Task: estimate the optB88-vdW//rev-vdW-DF2 result for the reaction Ir(hfac)(CO)2(g) + 3/4 AlH3(N(CH3)3)(g) → Ir(s) + 3/4 AlH2(hfac)(g) + 1/2 CF3CHO(g) + 3/4 N(CH3)3(g) + 1/8 C2H4(g) + 2 CO(g) (hfac: hexafluoroacetylacetonate) (remark: this method missed its lab check, putting depositions too far uphill).
Answer: electronic reaction energy ΔEr 0.69 eV, reaction free energy at 200 °C with each gas at 1 bar -1.22 eV, reaction free energy at 300 °C with each gas at 1 bar -1.58 eV and reaction free energy at 400 °C with each gas at 1 bar -1.95 eV

Task: estimate the rev-vdW-DF2 result for the band of the antisymmetric Si-C stretch of CH3 bonded to Si (mixed with the rock of CH3 bonded to Si; 2 modes per cell) at the reacting site after the step Ge-H* + SiMe3(NMe2) → Ge-SiMe3* + HNMe2 on Ge(100)-(2×1), with one H on each dimer atom (1.3 nm² cell) (remark: the product may have lower forms).
Answer: ω_harm (intensity-weighted mean) 676 1/cm

Q: What does r²SCAN give for a Ga atom (bonded to 4 O; 3.19 Å from the defect) at an O vacancy holding two H (charge 0; as two H on metals; the missing O was bonded to 3 Ga; nearest metals Ga at 1.9 Å, Ga at 2.0 Å, Ga at 2.1 Å, Ga at 3.7 Å and Ga at 3.9 Å) in amorphous indium gallium oxide with an atomic In:Ga ratio of 1:5 (remark: not checked against measurements; a learned potential made the glass; with the core hole its sign may differ)?
A: The initial-state Ga 1s core-level binding energy shift relative to the Ga average in the defect-free film is 0.23 eV and the change in the atom's initial-state Ga 1s binding energy on introducing the defect is 0.05 eV.

Q: What does r2SCAN with half a core hole give for an O atom (neighbours Ga at 1.88 Å (which has 4 O), Ga at 1.90 Å (5 O), In at 2.10 Å (5 O)) in InGaZnO4 quenched into the amorphous state at 3 K ps⁻¹ (sample 5, generated by quenching, no defect introduced, smeared by 1 eV, energy axis anchored to the peak position measured for ZnO) (remark: such values missed their lab check; a learned potential made the glass)?
A: The O K-edge onset energy (σ = 0.25 Mb) is 531.90 eV, the centroid energy of the O K-edge absorption spectrum between 528 and 548 eV is 539.08 eV, the E_peak (O K-edge XAS, peak 1 of 2) is 535.5 eV and the E_peak (O K-edge XAS, 2nd of 2 peaks) is 537.9 eV.

Q: What does HSE06 on r2SCAN geometries give for an In atom (bonded to 6 O at 2.11 to 2.39 Å) in amorphous In2O3 (defect-free, quenched sample 5) (remark: such values missed their lab check, which had only other elements; a learned potential made the glass)?
A: The QCC C_Q for In-115 is -117 MHz.

Q: What does HSE06 on r2SCAN geometries give for an O atom (bonded to 1 In and 2 Ga at 1.84 to 2.15 Å) (the higher in coupling of 2 such) in amorphous In-Ga oxide (In:Ga = 1:2) (defect-free, quenched sample 7) (remark: such values missed their lab check; a learned potential made the glass)?
A: The ¹⁷O quadrupolar coupling constant C_Q is 6.25 MHz.

Task: estimate the rev-vdW-DF2 result for the surface reaction HCOOH* → CHOH* + O* over Ru(0001) in the presence of 2.5 adsorbed acac groups per nm² (1.59 nm² cell, acac: acetylacetonate).
Answer: O–C distance in the transition state, breaking bond 1.79 Å, transition-state imaginary-mode wavenumber with immobile slab atoms, sign dropped 253 1/cm, q_Bader(ads) at the TS -0.55 e and ΔE_ZPE‡ for the forward reaction -0.04 eV

Q: What does r2SCAN+rVV10//rev-vdW-DF2 give for the reaction SiCl4* → SiCl3* + Cl* on Si-terminated NbSi2(10-12) precovered with 9.1 Cl per nm² (1.53 nm² cell) (remark: the same calculation in rev-vdW-DF2 missed its lab check on clean surfaces' barriers; the layer has a lower arrangement that the search missed; the barrier may be too high, as the path starts above the reactants' lowest state; the surface itself rearranges; counts from the reactant's rearranged layer; the top may be too high, as its layer is in a higher form than the reactant's; the search may have missed a lower arrangement of the layer; may include a further rebuilding of the surface; the barrier may be too low, as DFT didn't follow the whole path)?
A: The Ea,app (from the gas-phase reactant) is 1.96 eV.

Q: What does r2SCAN+rVV10 give for a C atom (bonded to 3 H and In, and to Zr of the surface) of intact adsorbed InMe3 on bare monoclinic ZrO2(-111) (coverage 0.75 per nm²)?
A: The shortest C-H bond distance is 1.09 Å, the longest C–H bond is 1.10 Å, the C–In bond length is 2.27 Å, the C–Zr bond length to the surface is 2.76 Å and the vertical offset Δz from the highest non-H atom of the pre-adsorption surface is 1.8 Å.

Task: estimate the HSE06 result for Y on Ti's site in rutile TiO2 (P42/mnm) (charge 0, spin 1/2, about C1 symmetry, nucleus: O with 3 Ti at 1.95 to 1.99 Å, 2.73 Å from the atom with the most spin) (remark: the sign means little, as η is near 1).
Answer: ¹⁷O quadrupole coupling constant 1.83 MHz and quadrupolar asymmetry parameter ηQ 0.90

Q: What does transition-state theory with Eckart tunneling on r2SCAN-D4//ωB97X-D3(BJ) give for the gas-phase formation of Nb(CH3O)3Cl2 and HCl from Nb(CH3O)2Cl3 and CH3OH by protonolysis (remark: the same calculation in ωB97M-V missed its lab check on rates)?
A: The common logarithm of the high-pressure limiting rate coefficient in cm³ molecule⁻¹ s⁻¹ at 100 °C is -13.4, the common logarithm of the high-pressure limiting rate coefficient in cm³ molecule⁻¹ s⁻¹ at 200 °C is -13.6, the common logarithm of the high-pressure limiting rate coefficient in cm³ molecule⁻¹ s⁻¹ at 300 °C is -13.8 and the common logarithm of the high-pressure limiting rate coefficient in cm³ molecule⁻¹ s⁻¹ at 400 °C is -13.8.

Q: What does r2SCAN-D4/SMD//B3LYP-D4 give for the combined attack of H3PO4 and H3O⁺ on a Si(OH)2F-OSiH3 cluster representing SiO2 with Si–O bond rupture in aqueous medium (3 additional explicit water molecules, 1 M preassociated etchant, associative pathway) (remark: this method missed its lab check; the change with temperature is unreliable)?
A: The per-bond log10 TST rate (rate in s⁻¹) for 1 M preassociated etchant at T = 80 °C is 1.2 and the per-bond log10 TST rate (rate in s⁻¹) for 1 M preassociated etchant at T = 160 °C is 1.2.

Q: What does TASK give for a Ga vacancy near the SiO2 interface on both polar faces of GaN (GaN (0001) Ga-face against SiO2, interface 1, 5.9 Å into GaN, site bonded to 4 N) (remark: one site in one model; the same calculation in HSE06 missed its lab check)?
A: The defect transition level (0/-1) above EV of GaN is 0.59 eV.

Task: estimate the RPBE//rev-vdW-DF2 result for the elementary step SiCl2I2* + * → SiClI2* + Cl* on Mo5Si3(110) with Si termination (remark: not checked against measurements).
Answer: reaction energy E_rxn, non-interacting separate adsorbates -0.98 eV

Task: estimate the r2SCAN+rVV10 result for the etch step NF3(g) → 3 F (each on 1 Si) + N (on 1 N), with the surface's Si-N parted, and Si-N and Si-N formed (NF3 breaking its N-F bond) on β-Si3N4(0001) (clean surface) (simulation cell of 1.50 nm²) (remark: not checked against measurements; the surface is metastable, as it has a lower form).
Answer: adsorption energy of the pre-reaction complex (negative if exothermic) -0.66 eV and ΔE (separated reactants → product) -13.25 eV

Task: estimate the r2SCAN on HSE06 geometries result for the Sr_Hf-Sr_Hf associate in o-hafnium dioxide (Pca2_1) (charge 0, spin 1, about C1 symmetry, nucleus: Sr with 8 O at 2.31 to 3.09 Å, part of the defect, 3.35 Å from the atom with the most spin) (remark: the electron may be partly the host's own).
Answer: ⁸⁷Sr quadrupolar coupling constant CQ -58.1 MHz and spin density integrated over the atom's Voronoi cell 0.000 electrons

Q: What does r2SCAN on r2SCAN+rVV10 geometries give for the reaction Sn-O + NH3 → Sn-NH2 + H-O of one molecule with one Sn-O bond in amorphous ZnSnO3 (at one 2.06 Å bond picked as typical, with the attacked Sn bonded to 6 O, and the leaving O to 2 Zn and 2 Sn at angles of 91°, 98° and 104° to the bond) (remark: not checked against measurements; a learned potential made the glass; other bonds change too; the search is unsure in glasses with a metal; includes a lasting rearrangement of the glass)?
A: The energy of the pre-reaction complex relative to the gas-phase molecule and the bare glass is 1.66 eV.

Q: What does r²SCAN give for the P_N-Ga_i associate in α-gallium(III) nitride (charge +3, Cs symmetry, local vibrational mode: the highest of 3, mainly a stretch of Ga-P, in a phonon gap)?
A: The fraction of the mode's kinetic energy localized on the defect's P atom is 0.73, the fractional contribution to the mode kinetic energy from a Ga neighbour 2.23 Å away from the P of the defect is 0.15, the fractional contribution to the mode kinetic energy from a Ga neighbour 2.25 Å away from the P of the defect is 0.02 and the angle between the c axis and the displacement of the defect P atom is 70 °.

Task: estimate the r2SCAN with HSE06 band edges result for the I_As defect in Ga7AlAs8 (F-43m) (ordered alloy, 16e Wyckoff site, Al1Ga3 coordination, average bond length 2.45 Å, chemical potentials of the pure elements) (remark: not checked against measurements).
Answer: formation energy for EF in the middle of the band gap 1.90 eV and defect charge state q (EF at midgap) 2 e

Task: estimate the HSE06 result for the Al_Sc defect in cubic scandium(III) oxide (scandium site having 6 oxygen neighbours, mean distance 2.12 Å, excess of spin-up over spin-down worth 1 μB at charge +1 and 0 μB at charge 0, charge +1 relaxed to a metastable form) (remark: from an extrapolated curve; such barriers missed their lab check, and real ones can be far lower).
Answer: classical barrier for hole capture at charge state 0 (configuration-coordinate diagram) 0.14 eV and nonradiative hole capture barrier in the Marcus approximation, charge state 0 before capture 0.16 eV

Q: What does optB88-vdW//rev-vdW-DF2 give for the MoI3–I bond-breaking step MoI4* → MoI3* + I* on Si-terminated Mo3Si(110) with 7.4 CH3 nm⁻² preadsorbed (in-plane cell area 1.35 nm²) (remark: the same calculation in rev-vdW-DF2 missed its lab check on clean surfaces' barriers; the layer has a lower arrangement that the search missed; the layer rearranges into a higher form than its reference, and a lower one may exist; any barrier to entering the layer is left out; only an estimate, as no saddle converged)?
A: The Ea,app (from the gas-phase reactant) is 0.01 eV.

Task: estimate the binary-encounter-Bethe (BEB) theory on G0W0 levels//ωB97X-D3(BJ) result for gaseous GeH2(iPr) (name: dihydrido(isopropyl)germanium) (remark: not checked against measurements).
Answer: total electron-impact ionization cross section Q_ion(10 eV) 0.330 Å², total electron-impact ionization cross section Q_ion(12 eV) 0.876 Å², total electron-impact ionization cross section Q_ion(15 eV) 2.50 Å², total electron-impact ionization cross section Q_ion(20 eV) 5.78 Å², total electron-impact ionization cross section Q_ion(30 eV) 10.2 Å² and total electron-impact ionization cross section Q_ion(50 eV) 13.3 Å²

Q: What does r2SCAN+rVV10 give for the etch step (*C)SiF3 + HF(g) → *CH + SiF4(g) (HF breaking the last Si-C back bond; once the site has reacted with 2 HF) on 4H-SiC(0001) with a monolayer of H (one on each outermost Si atom) (simulation cell of 0.98 nm²) (remark: on the hexagonally stacked one of this polytype's two terraces; other bonds change too; the saddle covers only a later part of the step; charges from the smooth valence density)?
A: The q_Bader(reacting C) at the TS is -2.49 e, the q_Bader(reacting Si) at the TS is 3.18 e, the q_Bader(reacting F) at the TS is -0.76 e and the q_Bader(reacting H) at the TS is 0.45 e.

Task: estimate the HSE06 result for the Li_C defect in carbon (Fd-3m) (charge 0, spin 3/2, about C3v symmetry, nucleus: Li with 4 C at 1.74 to 1.78 Å, part of the defect, 1.74 Å from the atom with the most spin).
Answer: d-projected spin magnetization within the atom's PAW sphere 0.002 electrons

Q: What does r2SCAN ΔSCF on r2SCAN+rVV10 geometries give for a Mo atom (in Cl2MoO2; bonded to 2 O and 2 Cl, and to 2 F of the surface) of reacted MoO2Cl2 (turned into Cl2FMoO2 (with F from the slab, on F and Sn)) on fluorinated rutile SnO2(110), with 4.7 terminal F and 4.7 bridging F per nm² (coverage 0.78 per nm²) (remark: not checked against measurements; other products may be lower; less sure for a transition metal in a compound)?
A: The Mo 3d5/2 binding energy shift with respect to Mo bound to 2 O and 2 Cl atoms in gaseous MoO2Cl2 is -0.22 eV, the initial-state Mo 3d5/2 binding-energy shift vs. Mo bound to 2 O and 2 Cl in MoO2Cl2(g) is 1.23 eV and the final-state (relaxation) contribution to the Mo 3d5/2 binding-energy shift vs Mo bound to 2 O and 2 Cl in gaseous MoO2Cl2 is -1.45 eV.

Q: What does HSE06 give for S on Si's site next to interstitial H in diamond cubic Si (Fd-3m) (charge 0, spin 1/2, about C3v symmetry, nucleus: Si with 4 Si at 2.36 to 2.37 Å, 5.91 Å from the atom with the most spin, mean of 6 alike) (remark: the cell is far too small for this state; the isotropic part lacks core polarization)?
A: The eigenvalue of A(²⁹Si) closest to zero is -15.9 MHz, the middle principal silicon-29 HFC value by magnitude is -16.3 MHz and the largest-magnitude principal value of the ²⁹Si hyperfine tensor is -17.8 MHz.

Task: estimate the r²SCAN result for Au_i diffusion in tungsten semicarbide (P-31m).
Answer: QTAIM charge of Au in the ground-state configuration -0.47 e, μ(Au) in the lowest-energy state 0 μB, ΔV_rel (ground state) 17.1 Å³, nearest gold-carbon separation in the lowest-energy state 2.29 Å and nearest gold-tungsten separation in the lowest-energy state 2.55 Å

Task: estimate the r2SCAN on r2SCAN+rVV10 geometries result for a surface O atom (bonded to 4 Mg, and to Mo of the adsorbate; 0.5 Å above the adsorbate-free surface's top heavy atom) beside intact adsorbed MoF6 on bare MgO(100) surface (0.71 nm⁻² coverage) (remark: a bond of the surface opens).
Answer: ground-state q_Bader(O) -1.29 e

Q: What does r2SCAN+rVV10 with HSE06 band edges give for the I_Sb defect in GaAlSb2 (P-4m2) (chemically ordered alloy, growth conditions giving the lowest formation energy, Δμ(I) = -1.06 eV, Δμ(Sb) = -0.41 eV with respect to elemental I and Sb) (remark: not checked against measurements)?
A: The formation energy at the VBM for charge state +2 is 0.78 eV, the formation energy at the VBM for charge state 0 is 2.54 eV, the formation energy at the VBM for charge state -1 is 3.95 eV, the formation energy at the VBM for charge state -2 is 5.46 eV and the formation energy for EF in the middle of the band gap is 1.88 eV.

Q: What does optB88-vdW on rev-vdW-DF2 geometries give for an ordered monolayer of the carboxylic acid C9H18O2 (R-COOH → RCOO* + H*, R = octyl, H* on a surface anion) on bare α-Al2O3(1-102) (4.11 molecules per nm², 1 per cell) (remark: not checked against measurements)?
A: The grafting energy per molecule from the vapour onto the ungrafted surface (favourable when negative) is -3.98 eV.

Task: estimate the r²SCAN result for Si3Ge (P-4m2) doped with oxygen to 7.5×10²⁰ cm⁻³ (6.25% of the germanium sites) (ordered alloy, periodic array of neutral dopants, at the undoped r2SCAN lattice, site symmetry mm2, no spin-orbit coupling) (remark: not checked against measurements; the valence band edge is ill-defined).
Answer: shift of the lowest VBM sublevel (doped − undoped) -0.194 eV, spectral weight w of the lowest-lying state split from the VB edge 70 %, shift caused by doping in the second lowest of the levels split from the top of the valence band 0.622 eV and weight of the second-lowest split VBM level in the spectral function 20 %

Q: What does RPBE//rev-vdW-DF2 give for a NH2 adlayer on Al-terminated D0₂₃ ZrAl3(110) (in-plane cell area 1.47 nm²) (remark: not checked against measurements)?
A: The average formation energy per adsorbate at a coverage of 0.7 nm⁻², relative to gas-phase NH3 and H2 is -1.15 eV, the average formation energy per adsorbate at a coverage of 2.0 nm⁻², relative to gas-phase NH3 and H2 is -1.12 eV, the average formation energy per adsorbate at a coverage of 4.1 nm⁻², relative to gas-phase NH3 and H2 is -0.80 eV and the average formation energy per adsorbate at a coverage of 6.1 nm⁻², relative to gas-phase NH3 and H2 is -0.59 eV.